DFT results

Y2ScGa6 intermetallic in P6/mmm, hexagonal
functional: r2SCAN
imaginary part of the dielectric constant due to interband transitions at 0.5 eV: 13
imaginary part of the dielectric constant due to interband transitions at 0.75 eV: 9.8
imaginary part of the dielectric constant due to interband transitions at 1 eV: 9.1
imaginary part of the dielectric constant due to interband transitions at 1.25 eV: 12
imaginary part of the dielectric constant due to interband transitions at 1.5 eV: 18
imaginary part of the dielectric constant due to interband transitions at 2 eV: 17